First-principles data

(010)-oriented NaNi2GaO6 surface (Pmm2), no spin | r²SCAN+U+rVV10 | ionisation energy 6.57 eV
Hf2(O2)(PO4)2 (Cmce), (100) surface | r2SCAN | ionisation energy 7.15 eV
aragonite CaCO3 (Pnma), (102) surface | r2SCAN | ionisation energy 5.88 eV
(0001)-oriented WSi2N4 surface (P63/mmc) | r²SCAN+rVV10 | ionisation energy 5.16 eV
(0001)-oriented CdZr3Se3S4 surface (R-3) | r²SCAN+rVV10 | ionisation energy 6.60 eV
(111)-oriented Ca2SnS4 surface (Pbam) | r²SCAN+rVV10 | ionisation energy 5.64 eV
(010)-oriented Al2Te3 surface (Cc) | r²SCAN+rVV10 | ionisation energy 5.27 eV
Cs3NaCu2Te2S (Cmcm), (010) surface | r2SCAN | ionisation energy 3.49 eV
(10-10)-oriented ordered In0.25Al0.75P surface (P63mc) | r2SCAN | ionisation energy 5.74 eV
(001)-oriented Yb4SiTe2 surface (I-42d) | r2SCAN | ionisation energy 3.14 eV
Sb4As2Se3 (C2/m), (10-1) surface | r²SCAN+rVV10 | ionisation energy 4.75 eV
(001)-oriented SiS2 surface (P42/nmc) | r²SCAN+rVV10 | ionisation energy 5.88 eV
(103)-oriented beta-BaZn2As2 surface (I4/mmm) | r2SCAN | ionisation energy 3.85 eV
(110)-oriented Be2GeO4 surface (I-42d) | r2SCAN | ionisation energy 8.84 eV
(0001)-oriented SbSeBr surface (P321) | r²SCAN+D4 | ionisation energy 6.17 eV
(103)-oriented Cs2KYH6 surface (P4/mmm) | r2SCAN | ionisation energy 3.36 eV
(001)-oriented tetragonal BaO2 surface | r²SCAN+rVV10 | ionisation energy 4.64 eV
(11-1)-oriented Ca5Si2N6 surface (C2/m) | r2SCAN | ionisation energy 2.83 eV
Al2GeTe (I-42d), (110) surface | r²SCAN+rVV10 | ionisation energy 5.05 eV
(001)-oriented Tl2Pd3Se4 surface (Fmmm) | r²SCAN+rVV10 | ionisation energy 4.80 eV
V5S6 (C2/m), (001) surface | r2SCAN | ionisation energy 5.10 eV
(010)-oriented Ge2ON2 surface (Imm2) | r²SCAN+rVV10 | ionisation energy 6.90 eV
(100)-oriented spinel Mg2SiO4 surface | r2SCAN | ionisation energy 7.73 eV
(011)-oriented Y3RuO7 surface (C2221) | r2SCAN | ionisation energy 5.53 eV